## BiPO4 (space group No. 31)
HSE06 results
calculated least direct gap: 4.84 eV
calculated band gap with spin-orbit coupling: 3.67 eV
calculated least direct gap with spin-orbit coupling: 3.82 eV
expt.: BiPO4 (phase not stated): optical gap = 4.2 eV (Tauc-type extrapolation, hydrothermal powder, UV-Vis diffuse reflectance)

## TlWF6 (space group P-1)
r²SCAN+U results
energy above hull: 0.0 meV/atom
density: 6.47 g/cm³

## BaSrCdAsP (space group Cmc21)
r²SCAN+rVV10 results
electron effective mass: 0.24 electron masses

## Pd9Mg2Ca (space group No. 123)
r2SCAN results
plasma frequency: 4.73 eV
rms Fermi velocity: 4.00 ×10⁵ m/s
resistivity times mean free path: 11.3 ×10⁻¹⁶ Ω m²
lowest plasma frequency: 4.20 eV
highest plasma frequency: 4.97 eV
resistivity times mean free path along best axis: 10.3 ×10⁻¹⁶ Ω m²

## chalcopyrite ZnSiP2
r²SCAN shifted to the HSE06 gap results
refractive index at 589 nm (across c): 3.28
refractive index at 589 nm (along c): 3.31
expt.: refractive index = 3.06 (at 900 nm, in the basal plane, 300 K), refractive index = 3.31 (at 600 nm, in the basal plane, 300 K)

## MnPdPtGa (space group I-4m2)
r2SCAN results
field gradient Vzz (Mn): 0.51 ×10²¹ V/m²
field gradient's asymmetry (Mn): 0.00
quadrupole coupling size (Mn): 4.06 MHz
highest NQR line (Mn): 1.22 MHz
field gradient Vzz (Pd): -2.86 ×10²¹ V/m²
field gradient's asymmetry (Pd): 0.27

## InIr2Y2 (space group No. 71)
r2SCAN results
shear modulus: 39.3 GPa
Young's modulus: 106 GPa
Poisson ratio: 0.35
density: 10.5 g/cm³
hydrostatic bulk modulus: 118 GPa
universal anisotropy index: 0.61

## Ir3SrSi2 (space group No. 191)
r2SCAN results
reflectance (450 nm): 60 %
reflectance (550 nm): 58 %
reflectance (633 nm): 61 %
reflectance (650 nm): 63 %